DFT results

compound	space group	case	functional	remark	result	observed
KLaPdO₃	C2/m	300 K	r²SCAN	-	lattice thermal conductivity (k_L) 3.9 W/(m K); monoisotopic lattice thermal conductivity 3.9 W/(m K); phonon thermal conductivity for a grain size of 100 nm 2.6 W/(m K); lattice thermal diffusivity α_L 1.7 mm²/s; C_V per unit volume 2.22 MJ/(m³ K); C_v-weighted anharmonic phonon linewidth as % of frequency 4.3	-
Cu₄SnP₁₀	R3m	300 K	r²SCAN	-	phonon thermal conductivity along the a axis 2.4 W/(m K); lattice thermal conductivity along the b axis 2.4 W/(m K); lattice thermal conductivity along the c axis 2.9 W/(m K)	-
MgSn(AsO₄)₂	C2/m	600 K	r²SCAN	-	phonon thermal conductivity along the a axis 4.1 W/(m K); lattice thermal conductivity along the b axis 5.6 W/(m K); lattice thermal conductivity along the c axis 3.3 W/(m K)	-
PrCd₃P₃	P6₃/mmc	300 K	r²SCAN	-	lattice thermal conductivity (k_L) 2.4 W/(m K); monoisotopic lattice thermal conductivity 2.4 W/(m K); phonon thermal conductivity for a grain size of 100 nm 1.9 W/(m K); lattice thermal diffusivity α_L 1.5 mm²/s; C_V per unit volume 1.61 MJ/(m³ K); C_v-weighted anharmonic phonon linewidth as % of frequency 3.9	-
Ba₂ZrSnO₆	Fm3̄m	300 K	r²SCAN	-	lattice thermal conductivity (k_L) 8.7 W/(m K); monoisotopic lattice thermal conductivity 8.8 W/(m K); phonon thermal conductivity for a grain size of 100 nm 6.2 W/(m K); lattice thermal diffusivity α_L 3.7 mm²/s; C_V per unit volume 2.36 MJ/(m³ K); C_v-weighted anharmonic phonon linewidth as % of frequency 1.8	-
Sr₂ZnGe₂OS₆	P4̄2₁m	300 K	r²SCAN	-	phonon thermal conductivity along the a axis 2.0 W/(m K); lattice thermal conductivity along the b axis 2.0 W/(m K); lattice thermal conductivity along the c axis 1.9 W/(m K)	-
CaY2Te2Se2	P2/m	at 600 K	r2SCAN+rVV10	-	lattice thermal conductivity (k_L) 2.1 W/(m K); monoisotopic lattice thermal conductivity 2.1 W/(m K); phonon thermal conductivity for a grain size of 100 nm 1.7 W/(m K); lattice thermal diffusivity α_L 1.6 mm²/s; C_V per unit volume 1.31 MJ/(m³ K); C_v-weighted anharmonic phonon linewidth as % of frequency 2.7	-
Sr2PtTiO6	P21/c	at 600 K	r²SCAN	-	lattice thermal conductivity (k_L) 2.2 W/(m K); monoisotopic lattice thermal conductivity 2.2 W/(m K); phonon thermal conductivity for a grain size of 100 nm 2.0 W/(m K); lattice thermal diffusivity α_L 0.68 mm²/s; C_V per unit volume 3.21 MJ/(m³ K); C_v-weighted anharmonic phonon linewidth as % of frequency 6.6	-
ZnNiAl₄O₈	R3m	300 K	r2SCAN+U	-	phonon thermal conductivity along the a axis 5.8 W/(m K); lattice thermal conductivity along the b axis 5.8 W/(m K); lattice thermal conductivity along the c axis 4.3 W/(m K)	-
HfF₄	P2₁/c	600 K	r²SCAN	-	phonon thermal conductivity along the a axis 2.8 W/(m K); lattice thermal conductivity along the b axis 2.8 W/(m K); lattice thermal conductivity along the c axis 2.3 W/(m K)	-
GaTaO4	Pnc2	at 600 K	r²SCAN	-	phonon thermal conductivity along the a axis 4.0 W/(m K); lattice thermal conductivity along the b axis 3.9 W/(m K); lattice thermal conductivity along the c axis 2.8 W/(m K)	-
cubic Laves phase TiCo₂	-	600 K	r²SCAN	metallic, and in good metals electrons carry most of the heat; the lattice part leaves out scattering by electrons, so may be too high	lattice thermal conductivity (k_L) 6.0 W/(m K); monoisotopic lattice thermal conductivity 6.0 W/(m K); phonon thermal conductivity for a grain size of 100 nm 5.2 W/(m K); lattice thermal diffusivity α_L 1.8 mm²/s; C_V per unit volume 3.26 MJ/(m³ K); C_v-weighted anharmonic phonon linewidth as % of frequency 1.9	-
Sm2SCl4	C2/c	at 300 K	r²SCAN	-	phonon thermal conductivity along the a axis 0.89 W/(m K); lattice thermal conductivity along the b axis 1.0 W/(m K); lattice thermal conductivity along the c axis 1.5 W/(m K)	-
FeRh₂Se₄	C2/m	300 K	r²SCAN	-	lattice thermal conductivity (k_L) 3.0 W/(m K); monoisotopic lattice thermal conductivity 3.0 W/(m K); phonon thermal conductivity for a grain size of 100 nm 2.4 W/(m K); lattice thermal diffusivity α_L 1.4 mm²/s; C_V per unit volume 2.06 MJ/(m³ K); C_v-weighted anharmonic phonon linewidth as % of frequency 2.2	-
Ho(SeO₃)F	P2₁/c	600 K	r²SCAN	-	lattice thermal conductivity (k_L) 1.7 W/(m K); monoisotopic lattice thermal conductivity 1.7 W/(m K); phonon thermal conductivity for a grain size of 100 nm 1.5 W/(m K); lattice thermal diffusivity α_L 0.58 mm²/s; C_V per unit volume 2.91 MJ/(m³ K); C_v-weighted anharmonic phonon linewidth as % of frequency 4.9	-
scheelite-type LuVO₄	I4₁/a	300 K	r²SCAN	-	lattice thermal conductivity (k_L) 6.3 W/(m K); monoisotopic lattice thermal conductivity 6.3 W/(m K); phonon thermal conductivity for a grain size of 100 nm 4.3 W/(m K); lattice thermal diffusivity α_L 2.3 mm²/s; C_V per unit volume 2.71 MJ/(m³ K); C_v-weighted anharmonic phonon linewidth as % of frequency 1.8	LuVO4 (I41/amd): thermal conductivity = 8 W/(m K) (single crystal, along c, undoped, approximate literature average)
Ba₇Ti₂Nb₄O₂₁	R3̄m	600 K	r²SCAN	-	phonon thermal conductivity along the a axis 2.1 W/(m K); lattice thermal conductivity along the b axis 2.1 W/(m K); lattice thermal conductivity along the c axis 1.7 W/(m K)	-
Lu15ScO24	C2	at 300 K	r²SCAN	-	phonon thermal conductivity along the a axis 10 W/(m K); lattice thermal conductivity along the b axis 11 W/(m K); lattice thermal conductivity along the c axis 11 W/(m K)	-
Y2ScN3	P-3m1	at 600 K	r²SCAN	-	phonon thermal conductivity along the a axis 5.8 W/(m K); lattice thermal conductivity along the b axis 5.8 W/(m K); lattice thermal conductivity along the c axis 5.5 W/(m K)	-
Ba₂Cu₂O₅	Pna2₁	600 K	r²SCAN	-	phonon thermal conductivity along the a axis 1.4 W/(m K); lattice thermal conductivity along the b axis 1.4 W/(m K); lattice thermal conductivity along the c axis 1.4 W/(m K)	-
SbO(AsO₄)	P2₁2₁2₁	300 K	r²SCAN	-	lattice thermal conductivity (k_L) 6.1 W/(m K); monoisotopic lattice thermal conductivity 6.2 W/(m K); phonon thermal conductivity for a grain size of 100 nm 3.7 W/(m K); lattice thermal diffusivity α_L 3.0 mm²/s; C_V per unit volume 2.05 MJ/(m³ K); C_v-weighted anharmonic phonon linewidth as % of frequency 1.3	-
CrGeTe3	R-3	at 600 K	r2SCAN+rVV10	-	lattice thermal conductivity (k_L) 4.1 W/(m K); monoisotopic lattice thermal conductivity 4.1 W/(m K); phonon thermal conductivity for a grain size of 100 nm 2.6 W/(m K); lattice thermal diffusivity α_L 2.8 mm²/s; C_V per unit volume 1.44 MJ/(m³ K); C_v-weighted anharmonic phonon linewidth as % of frequency 2.6	-
double perovskite La₂NiPtO₆	-	300 K	r2SCAN+U	-	lattice thermal conductivity (k_L) 4.7 W/(m K); monoisotopic lattice thermal conductivity 4.7 W/(m K); phonon thermal conductivity for a grain size of 100 nm 3.1 W/(m K); lattice thermal diffusivity α_L 1.8 mm²/s; C_V per unit volume 2.69 MJ/(m³ K); C_v-weighted anharmonic phonon linewidth as % of frequency 2.5	-
FeIn2AlO6	R3	at 600 K	r2SCAN+U	-	phonon thermal conductivity along the a axis 5.0 W/(m K); lattice thermal conductivity along the b axis 5.0 W/(m K); lattice thermal conductivity along the c axis 5.0 W/(m K)	-